| Compound | Space group | Method | Result |
|---|---|---|---|
| GaGeMoO6 | P42nm, No. 102 | r2SCAN+U and HSE06 | maximum longitudinal piezoelectric modulus e 0.41 C m⁻²; highest longitudinal piezoelectric charge constant d 1.2 pC/N; maximum shear piezoelectric charge constant 1.6 pC/N; absolute value of the hydrostatic piezoelectric charge coefficient 0.1 pC/N; maximum longitudinal piezoelectric voltage coefficient g33* 7.5 mV m/N; maximum k_t² 0.2 % |
| Sr2Ti6O11N2 | Cm, No. 8 | DFT-r2SCAN | maximum longitudinal piezoelectric modulus e 1.26 C m⁻²; highest longitudinal piezoelectric charge constant d 9.9 pC/N; maximum shear piezoelectric charge constant 12.8 pC/N; absolute value of the hydrostatic piezoelectric charge coefficient 5.6 pC/N; maximum longitudinal piezoelectric voltage coefficient g33* 26.6 mV m/N; maximum k_t² 2.5 % |
| Ba4CaMn2MoO12 | R3m, No. 160 | r2SCAN+U and HSE06 | maximum longitudinal piezoelectric modulus e 1.24 C m⁻²; highest longitudinal piezoelectric charge constant d 6.9 pC/N; absolute value of the hydrostatic piezoelectric charge coefficient 7.7 pC/N; maximum k_t² 3.8 %; k²_max (thickness-shear mode) 1.0 % |
| ordered Mg0.5Cd0.5O | Cm, No. 8 | DFT-r2SCAN | maximum longitudinal piezoelectric modulus e 1.01 C m⁻²; highest longitudinal piezoelectric charge constant d 9.8 pC/N; maximum shear piezoelectric charge constant 17.8 pC/N; absolute value of the hydrostatic piezoelectric charge coefficient 0.9 pC/N; maximum longitudinal piezoelectric voltage coefficient g33* 118 mV m/N; maximum k_t² 7.4 % |
| Ag2AlBS4 | I-4 | DFT-r2SCAN | maximum longitudinal piezoelectric modulus e 0.33 C m⁻²; highest longitudinal piezoelectric charge constant d 7.3 pC/N; maximum shear piezoelectric charge constant 17.7 pC/N; absolute value of the hydrostatic piezoelectric charge coefficient 0.0 pC/N; maximum longitudinal piezoelectric voltage coefficient g33* 92.1 mV m/N; maximum k_t² 1.2 % |
| Ca2ScAlSe5 | Cmc21 | DFT-r2SCAN | maximum longitudinal piezoelectric modulus e 0.85 C m⁻²; highest longitudinal piezoelectric charge constant d 21.5 pC/N; maximum shear piezoelectric charge constant 23.1 pC/N; absolute value of the hydrostatic piezoelectric charge coefficient 13.8 pC/N; maximum longitudinal piezoelectric voltage coefficient g33* 119 mV m/N; maximum k_t² 7.4 % |
| Zn3BeTe4 | P-43m | r2SCAN+rVV10 and r2SCAN | maximum longitudinal piezoelectric modulus e 0.09 C m⁻²; highest longitudinal piezoelectric charge constant d 1.2 pC/N; maximum shear piezoelectric charge constant 2.1 pC/N; absolute value of the hydrostatic piezoelectric charge coefficient 0.0 pC/N; maximum longitudinal piezoelectric voltage coefficient g33* 13.7 mV m/N; maximum k_t² 0.1 % |
| MnTa3(PO4)6 | P1, No. 1 | r2SCAN+U and HSE06 | maximum longitudinal piezoelectric modulus e 0.44 C m⁻²; absolute value of the hydrostatic piezoelectric charge coefficient 1.0 pC/N; maximum k_t² 2.1 %; maximum e31,f 0.96 C m⁻² |
| HgGeSe | P3m1 | r2SCAN+rVV10 and r2SCAN | maximum longitudinal piezoelectric modulus e 0.50 C m⁻²; highest longitudinal piezoelectric charge constant d 49.7 pC/N; absolute value of the hydrostatic piezoelectric charge coefficient 18.1 pC/N; maximum longitudinal piezoelectric voltage coefficient g33* 385 mV m/N; maximum k_t² 11.3 %; k²_max (thickness-shear mode) 16.6 % |
| RbVP2S7 | C2, No. 5 | r2SCAN+rVV10 and HSE06 | maximum longitudinal piezoelectric modulus e 0.34 C m⁻²; highest longitudinal piezoelectric charge constant d 8.1 pC/N; maximum shear piezoelectric charge constant 19.9 pC/N; absolute value of the hydrostatic piezoelectric charge coefficient 1.7 pC/N; maximum longitudinal piezoelectric voltage coefficient g33* 72.5 mV m/N; maximum k_t² 1.4 % |
| Lu4Zr3O12 | P1, No. 1 | DFT-r2SCAN | maximum longitudinal piezoelectric modulus e 0.52 C m⁻²; highest longitudinal piezoelectric charge constant d 2.7 pC/N; maximum shear piezoelectric charge constant 4.9 pC/N; absolute value of the hydrostatic piezoelectric charge coefficient 1.7 pC/N; maximum longitudinal piezoelectric voltage coefficient g33* 13.2 mV m/N; maximum k_t² 0.5 % |
| Zn5In2Te8 | I-4m2, No. 119 | r2SCAN+rVV10 and r2SCAN | maximum longitudinal piezoelectric modulus e 0.00 C m⁻²; highest longitudinal piezoelectric charge constant d 0.0 pC/N; maximum shear piezoelectric charge constant 0.6 pC/N; absolute value of the hydrostatic piezoelectric charge coefficient 0.0 pC/N; maximum longitudinal piezoelectric voltage coefficient g33* 0.4 mV m/N; maximum k_t² 0.0 % |
| YScCF2 | P3m1, No. 156 | DFT-r2SCAN | maximum longitudinal piezoelectric modulus e 0.96 C m⁻²; highest longitudinal piezoelectric charge constant d 6.4 pC/N; maximum shear piezoelectric charge constant 12.8 pC/N; absolute value of the hydrostatic piezoelectric charge coefficient 2.8 pC/N; maximum longitudinal piezoelectric voltage coefficient g33* 21.3 mV m/N; maximum k_t² 1.2 % |
| MgTa2O6 (magnesium ditantalate) | P321, No. 150 | DFT-r2SCAN | maximum longitudinal piezoelectric modulus e 0.01 C m⁻²; highest longitudinal piezoelectric charge constant d 0.0 pC/N; maximum shear piezoelectric charge constant 5.1 pC/N; absolute value of the hydrostatic piezoelectric charge coefficient 0.0 pC/N; maximum longitudinal piezoelectric voltage coefficient g33* 0.0 mV m/N; maximum k_t² 0.0 % |
| ScAs3O9 | Cc, No. 9 | DFT-r2SCAN | maximum longitudinal piezoelectric modulus e 0.20 C m⁻²; highest longitudinal piezoelectric charge constant d 3.3 pC/N; maximum shear piezoelectric charge constant 6.3 pC/N; absolute value of the hydrostatic piezoelectric charge coefficient 2.6 pC/N; maximum longitudinal piezoelectric voltage coefficient g33* 49.3 mV m/N; maximum k_t² 0.7 % |
| LaAlMoO6 | P312, No. 149 | DFT-r2SCAN | maximum longitudinal piezoelectric modulus e 0.06 C m⁻²; highest longitudinal piezoelectric charge constant d 5.3 pC/N; maximum shear piezoelectric charge constant 28.1 pC/N; absolute value of the hydrostatic piezoelectric charge coefficient 0.0 pC/N; maximum longitudinal piezoelectric voltage coefficient g33* 19.2 mV m/N; maximum k_t² 0.0 % |